r²SCAN+rVV10 predicts that Al/W(110) (single adatom, 1.5% biaxial tensile strain) has a nearest-neighbor W distance at the lowest-energy site of 2.55 Å, a height above the topmost atom of the clean surface at the most stable adsorption site of 1.90 Å, a Bader partial charge at the energetically preferred site of 0.79 e and a magnitude of the adatom's Hirshfeld magnetic moment (spin only) at the lowest-energy site of 0.00 μ_B.